Calculated properties

At the r2SCAN+rVV10 level, perovskite-structured NaTaO$_{3}$ (P21/m phase, (001) film, biaxial strain of +1%, a ≤ b in pseudocubic notation) (remark: this method missed its lab check; r2SCAN+rVV10 missed a lab check of how strain shifts anatase's soft mode; the soft mode is very sensitive to the pseudopotentials) shows a soft-mode frequency along the a axis of 84 cm^-1, a soft-mode frequency (E ∥ b) of 28 cm^-1, a polar soft-mode frequency ω$_{SM}$ along c of 28 cm^-1, a Δε$_{soft}$/ε$_{ion}$ along a of 0.90, a relative contribution of the soft mode to the lattice dielectric constant along b of 0.96 and a soft-mode fraction of the ionic dielectric constant along c of 0.24.
According to GGA-PBEsol, an anatase TiO$_{2}$ supercell of 12 formula units with 2 Ti replaced by Er and 1 O vacancy (energetically preferred among sampled configurations, mechanically free, P1 structure, axes a ≤ b of the anatase parent cell) (remark: the same calculation in r2SCAN+rVV10 missed its lab check; the cell is polar, so this may be a frozen ferroelectric's response) has a soft-mode frequency along the a axis of 98 cm^-1, a soft-mode frequency (E ∥ b) of 130 cm^-1, a polar soft-mode frequency ω$_{SM}$ along c of 361 cm^-1, a Δε$_{soft}$/ε$_{ion}$ along a of 0.14, a relative contribution of the soft mode to the lattice dielectric constant along b of 0.12 and a soft-mode fraction of the ionic dielectric constant along c of 0.10.
At the r2SCAN+rVV10 level, perovskite CaTiO3 with 1 Al for Ti and 1 Ta for Ti in 8 formula units (lowest arrangement found, stress-free, space group P-1, pseudocubic axes a ≤ b ≤ c) (remark: this method missed its lab check) shows a soft-mode frequency along the a axis of 82 cm^-1, a soft-mode frequency (E ∥ b) of 82 cm^-1, a polar soft-mode frequency ω$_{SM}$ along c of 77 cm^-1, a Δε$_{soft}$/ε$_{ion}$ along a of 0.23, a relative contribution of the soft mode to the lattice dielectric constant along b of 0.54 and a soft-mode fraction of the ionic dielectric constant along c of 0.60.
At the GGA-PBEsol level, a (001) superlattice of perovskite SrTiO3 and LaAlO3 (3 and 1 cation planes in turn, stress-free, space group P4bm, pseudocubic axes a ≤ b) (remark: the same calculation in r2SCAN+rVV10 missed its lab check; omits the quantum motion that keeps real SrTiO3 non-polar) shows a soft-mode frequency along the a axis of 44 cm^-1, a soft-mode frequency (E ∥ b) of 44 cm^-1, a polar soft-mode frequency ω$_{SM}$ along c of 133 cm^-1, a Δε$_{soft}$/ε$_{ion}$ along a of 0.11, a relative contribution of the soft mode to the lattice dielectric constant along b of 0.11 and a soft-mode fraction of the ionic dielectric constant along c of 0.12.
According to r2SCAN+rVV10, SrTiO$_{3}$ (perovskite, 4 f.u. cell, 1 Zr in place of Ti) ((110) film coherently strained to SrRuO$_{3}$, space group P1, pseudocubic axes with a ≤ b) (remark: this method missed its lab check; for one orientation of the dopants; the cell is polar, so this may be a frozen ferroelectric's response; r2SCAN+rVV10 missed a lab check of how strain shifts anatase's soft mode; omits the quantum motion that keeps real SrTiO3 non-polar) has a soft-mode frequency along the a axis of 101 cm^-1, a soft-mode frequency (E ∥ b) of 44 cm^-1, a polar soft-mode frequency ω$_{SM}$ along c of 137 cm^-1, a Δε$_{soft}$/ε$_{ion}$ along a of 0.18, a relative contribution of the soft mode to the lattice dielectric constant along b of 0.18 and a soft-mode fraction of the ionic dielectric constant along c of 0.23.
According to r2SCAN+rVV10, rock-salt MgO ((001) film clamped to the lattice of VN, space group I4/mmm, pseudocubic axes a ≤ b) (remark: this method missed its lab check; r2SCAN+rVV10 missed a lab check of how strain shifts anatase's soft mode) has a soft-mode frequency along the a axis of 485 cm^-1, a soft-mode frequency (E ∥ b) of 485 cm^-1, a polar soft-mode frequency ω$_{SM}$ along c of 356 cm^-1, a Δε$_{soft}$/ε$_{ion}$ along a of 1, a relative contribution of the soft mode to the lattice dielectric constant along b of 1 and a soft-mode fraction of the ionic dielectric constant along c of 1.
According to GGA-PBEsol, perovskite (SrTiO$_{3}$)_8 containing 4 Sr-site La and 4 Ti-site Ga (single stress-free SQS cell, P1, axes a$_{pc}$ ≤ b$_{pc}$ ≤ c$_{pc}$) (remark: the same calculation in r2SCAN+rVV10 missed its lab check; the cell is polar, so this may be a frozen ferroelectric's response; omits the quantum motion that keeps real SrTiO3 non-polar) has a soft-mode frequency along the a axis of 116 cm^-1, a soft-mode frequency (E ∥ b) of 126 cm^-1, a polar soft-mode frequency ω$_{SM}$ along c of 101 cm^-1, a Δε$_{soft}$/ε$_{ion}$ along a of 0.17, a relative contribution of the soft mode to the lattice dielectric constant along b of 0.12 and a soft-mode fraction of the ionic dielectric constant along c of 0.12.
According to GGA-PBEsol, perovskite SrTiO3 with 1 La for Sr and 1 Al for Ti in 4 formula units (lowest arrangement found, (111) film clamped to the lattice of SrRuO3, space group P1, pseudocubic axes a ≤ b ≤ c) (remark: the same calculation in r2SCAN+rVV10 missed its lab check; functionals disagree on how polar it is; for one orientation of the dopants; the cell is polar, so this may be a frozen ferroelectric's response; r2SCAN+rVV10 missed a lab check of how strain shifts anatase's soft mode; omits the quantum motion that keeps real SrTiO3 non-polar) has a soft-mode frequency along the a axis of 62 cm^-1, a soft-mode frequency (E ∥ b) of 62 cm^-1, a polar soft-mode frequency ω$_{SM}$ along c of 134 cm^-1, a Δε$_{soft}$/ε$_{ion}$ along a of 0.16, a relative contribution of the soft mode to the lattice dielectric constant along b of 0.12 and a soft-mode fraction of the ionic dielectric constant along c of 0.26.